{"formula": "BaGeZr2O6", "sg": "Pmm2", "xc": "GGA-PBEsol", "remark": "doubtful", "orientationally averaged effective hole mass (harmonic average) [m_e]": 3.009}